DFT results

HSE06@PBE gives orthorhombic Zn3Se2Te (Imm2, no. 44) a computed band gap of 1.8 eV.
PBE gives KLaZrNbO6 (F-43m) a computed band gap of 0.0 eV.
PBEsol gives HfCo2 (Fd-3m) a computed band gap of 0.0 eV.
HSE06 predicts that rhombohedral ZnSnO3 (zinc metastannate) (R3m, no. 160) (+2.4% equibiaxial strain in (0001), other strain components zero) has a computed band gap of 1.2 eV. As measured, ZnSnO3 (phase not stated) has a band gap of 3.5 eV (1e+20 carriers per cm³).
PBE+U predicts that triclinic V4BiAgO12 (P-1, no. 2) has a computed band gap of 1.7 eV.
vdW-DF2 gives monoclinic Al3ScN4 (Cm, no. 8) (biaxially strained by -1% in the (100) plane) a computed band gap of 3.7 eV.
HSE06 predicts that hexagonal K2SeO (P63mc, no. 186) has a computed band gap of 2.3 eV.
PBEsol predicts that orthorhombic MoHf2N3 (Immm, no. 71) (under an applied pressure of 12 GPa) has a computed band gap of 0.0 eV.
HSEsol gives trigonal Al3NSb2 (P3m1, no. 156) a computed band gap of 0.0 eV.
LDA gives hexagonal GST-147 (P-3m1, no. 164) (biaxially strained by +2% in the (0001) plane) (remark: doubtful: the gap is so narrow that the bands may be crossed or inverted) a computed band gap of 0.1 eV. Measurements on GeSb4Te7 (amorphous) find an optical gap of 0.5 eV (film, optical transmission).
PBEsol predicts that rhombohedral Al2InGa2N5 (R3m, no. 160) has a computed band gap of 1.5 eV.
PBE gives Sr2TiNbO6 (P4/mmm) (+3% biaxial strain in the (001) plane, other dimensions held) a computed band gap of 0.0 eV.
GFN1-xTB (tight binding) predicts that zinc-blende SiGe (F-43m) (-0.75% biaxial strain in the (001) plane) has a computed band gap of 0.3 eV. As measured, Si0.5Ge0.5 (alloy, amorphous) has an optical gap of 1.45 eV (film, hydrogenated a-Si,Ge:H, about 50 at.% Ge, glow discharge, Tauc plot).
HSE06@PBE gives TlO4Cl (F-43m) (+1.5% biaxial strain in the (110) plane) a computed band gap of 6.2 eV.
r2SCAN predicts that orthorhombic Zr2SrCaO6 (Amm2, no. 38) has a computed band gap of 4.1 eV.
HSE06 predicts that orthorhombic MoW3O12 (Pmm2, no. 25) (+3% axial strain in the [010] direction) has a computed band gap of 1.4 eV.